With r2SCAN meta-GGA, we obtain for Eu$_4$CaC$_3$P$_2$ (No. 62) a D$_{calc}$ of 6.03 g/cm^3, an E$_{compound}$ − E$_{competing}$ phases of 34 meV per atom and a cohesive energy per atom of 4.82 eV atom⁻¹.
With r2SCAN+U, we obtain for alpha-V$_2$O$_5$ (No. 59) a D$_{calc}$ of 3.38 g/cm^3. In experiments on it, the density is 3.35 g/cm³ (298 K).
Calculations on Cu$_7$Mn (No. 225) with r2SCAN meta-GGA yield a D$_{calc}$ of 8.72 g/cm^3, an E$_{compound}$ − E$_{competing}$ phases of 37 meV per atom, a cohesive energy per atom of 3.80 eV atom⁻¹ and a N(E$_F$) of 0.33 per eV per atom.
With r2SCAN meta-GGA, we obtain for Sc2TiO5 (Cmcm) a D$_{calc}$ of 3.62 g/cm^3, an E$_{compound}$ − E$_{competing}$ phases of 8 meV per atom and a cohesive energy per atom of 7.01 eV atom⁻¹.
With r2SCAN meta-GGA, we obtain for WMnYO$_6$ (No. 33) a D$_{calc}$ of 6.78 g/cm^3, an E$_{compound}$ − E$_{competing}$ phases of 6 meV per atom and a cohesive energy per atom of 6.37 eV atom⁻¹.
Calculations on LiRh6In5 (P2/m) with r2SCAN meta-GGA yield a D$_{calc}$ of 10.39 g/cm^3, an E$_{compound}$ − E$_{competing}$ phases of -6 meV per atom, a cohesive energy per atom of 4.35 eV atom⁻¹ and a N(E$_F$) of 0.23 per eV per atom.
Calculations on MgPdSe (F-43m) with r2SCAN meta-GGA yield a D$_{calc}$ of 6.09 g/cm^3, an E$_{compound}$ − E$_{competing}$ phases of 269 meV per atom, a cohesive energy per atom of 3.50 eV atom⁻¹ and a N(E$_F$) of 0.09 per eV per atom.
With r2SCAN meta-GGA, we obtain for Ba4O3 (Cmcm) a D$_{calc}$ of 6.02 g/cm^3, an E$_{compound}$ − E$_{competing}$ phases of 279 meV per atom, a cohesive energy per atom of 4.48 eV atom⁻¹ and a N(E$_F$) of 0.36 per eV per atom.
With r2SCAN+U, we obtain for MoWO$_6$ (No. 143) a D$_{calc}$ of 5.42 g/cm^3 and an E$_{compound}$ − E$_{competing}$ phases of 14 meV per atom.
Calculations on Al$_6$ZnOs$_4$Si (No. 99) with r2SCAN meta-GGA yield a D$_{calc}$ of 10.33 g/cm^3 and a cohesive energy per atom of 5.54 eV atom⁻¹.
With r2SCAN+rVV10, we obtain for GaNaOS (No. 36) a D$_{calc}$ of 3.47 g/cm^3, an E$_{compound}$ − E$_{competing}$ phases of -25 meV per atom and a cohesive energy per atom of 4.17 eV atom⁻¹.
Calculations on NiSrO$_3$ (No. 62) with r2SCAN+U yield a D$_{calc}$ of 5.36 g/cm^3 and an E$_{compound}$ − E$_{competing}$ phases of -49 meV per atom.
Calculations on Co$_4$Nb$_3$TiGe$_4$ (No. 215) with r2SCAN meta-GGA yield a D$_{calc}$ of 7.81 g/cm^3, an E$_{compound}$ − E$_{competing}$ phases of 42 meV per atom, a cohesive energy per atom of 5.35 eV atom⁻¹ and a N(E$_F$) of 0.69 per eV per atom.
With r2SCAN meta-GGA, we obtain for Ta$_6$Hf$_2$N$_9$ (No. 38) a D$_{calc}$ of 12.50 g/cm^3, an E$_{compound}$ − E$_{competing}$ phases of 140 meV per atom, a cohesive energy per atom of 7.45 eV atom⁻¹ and a N(E$_F$) of 0.20 per eV per atom.
With r2SCAN meta-GGA, we obtain for Ta$_7$N$_9$ (No. 150) a D$_{calc}$ of 12.60 g/cm^3, an E$_{compound}$ − E$_{competing}$ phases of 221 meV per atom, a cohesive energy per atom of 7.27 eV atom⁻¹ and a N(E$_F$) of 0.21 per eV per atom.
Calculations on Cd$_{12}$Mg$_5$Sr$_7$As$_{16}$ (No. 164) with r2SCAN+rVV10 yield a D$_{calc}$ of 5.48 g/cm^3, an E$_{compound}$ − E$_{competing}$ phases of 17 meV per atom and a cohesive energy per atom of 3.00 eV atom⁻¹.
Calculations on Be$_3$CdSe$_4$ (No. 121) with r2SCAN+rVV10 yield a D$_{calc}$ of 4.85 g/cm^3, an E$_{compound}$ − E$_{competing}$ phases of 52 meV per atom and a cohesive energy per atom of 3.81 eV atom⁻¹.
Calculations on AlPmO$_3$ (No. 62) with BEEF-vdW yield a D$_{calc}$ of 6.72 g/cm^3.
Calculations on IrPSe (No. 198) with r2SCAN+rVV10 yield a D$_{calc}$ of 10.21 g/cm^3, an E$_{compound}$ − E$_{competing}$ phases of 17 meV per atom and a cohesive energy per atom of 5.36 eV atom⁻¹. When it is measured, the density is 10.3 g/cm³ (pyrite type, 298 K, ordered, X-ray density).
Calculations on Al$_3$GaN$_4$ (No. 31) with r2SCAN+rVV10 yield a D$_{calc}$ of 4.05 g/cm^3, an E$_{compound}$ − E$_{competing}$ phases of 2 meV per atom and a cohesive energy per atom of 5.62 eV atom⁻¹.
Calculations on Hf8InSi8Sb4Te4 (Cmmm) with r2SCAN+rVV10 yield a D$_{calc}$ of 8.48 g/cm^3, an E$_{compound}$ − E$_{competing}$ phases of 44 meV per atom, a cohesive energy per atom of 5.28 eV atom⁻¹ and a N(E$_F$) of 0.21 per eV per atom.
With r2SCAN+rVV10, we obtain for InGaN2 (I-42d) a D$_{calc}$ of 6.67 g/cm^3, an E$_{compound}$ − E$_{competing}$ phases of 31 meV per atom and a cohesive energy per atom of 4.22 eV atom⁻¹.
With DFT (PBEsol), we obtain for Fe$_3$Hf$_2$Si (No. 194) a D$_{calc}$ of 11.26 g/cm^3, an E$_{compound}$ − E$_{competing}$ phases of -23 meV per atom and a N(E$_F$) of 0.52 per eV per atom.
With r2SCAN+rVV10, we obtain for CaSnTeSe (P4/mmm) a D$_{calc}$ of 5.16 g/cm^3, an E$_{compound}$ − E$_{competing}$ phases of 98 meV per atom and a cohesive energy per atom of 3.92 eV atom⁻¹.
With r2SCAN+rVV10, we obtain for Sr2AlO3F (P4/nmm) a D$_{calc}$ of 4.93 g/cm^3, an E$_{compound}$ − E$_{competing}$ phases of 9 meV per atom and a cohesive energy per atom of 5.92 eV atom⁻¹.
With r2SCAN meta-GGA, we obtain for Sc$_5$KO$_2$ (No. 187) a D$_{calc}$ of 3.16 g/cm^3, an E$_{compound}$ − E$_{competing}$ phases of 161 meV per atom, a cohesive energy per atom of 4.78 eV atom⁻¹ and a N(E$_F$) of 0.30 per eV per atom.
With r2SCAN meta-GGA, we obtain for InMo$_4$B$_4$ (No. 59) a D$_{calc}$ of 8.39 g/cm^3, an E$_{compound}$ − E$_{competing}$ phases of 66 meV per atom, a cohesive energy per atom of 5.92 eV atom⁻¹ and a N(E$_F$) of 0.41 per eV per atom.
Calculations on La3Sc2AsS6 (Cmc21) with r2SCAN+rVV10 yield a D$_{calc}$ of 4.34 g/cm^3, an E$_{compound}$ − E$_{competing}$ phases of 110 meV per atom and a cohesive energy per atom of 5.78 eV atom⁻¹.
With r2SCAN+rVV10, we obtain for Eu$_2$La$_3$Cs (No. 164) a D$_{calc}$ of 5.45 g/cm^3, a cohesive energy per atom of 2.95 eV atom⁻¹ and a N(E$_F$) of 1.016 per eV per atom.
Calculations on CrFeCa$_6$N$_6$ (No. 146) with r2SCAN meta-GGA yield a D$_{calc}$ of 3.30 g/cm^3, an E$_{compound}$ − E$_{competing}$ phases of 26 meV per atom and a cohesive energy per atom of 4.53 eV atom⁻¹.
With r2SCAN meta-GGA, we obtain for Li2Al2W3TeO16 (P1) a D$_{calc}$ of 6.71 g/cm^3, an E$_{compound}$ − E$_{competing}$ phases of 22 meV per atom and a cohesive energy per atom of 5.76 eV atom⁻¹.
Calculations on Co3IrPt4 (P-3m1) with r2SCAN meta-GGA yield a D$_{calc}$ of 17.25 g/cm^3, an E$_{compound}$ − E$_{competing}$ phases of 86 meV per atom, a cohesive energy per atom of 5.55 eV atom⁻¹ and a N(E$_F$) of 0.67 per eV per atom.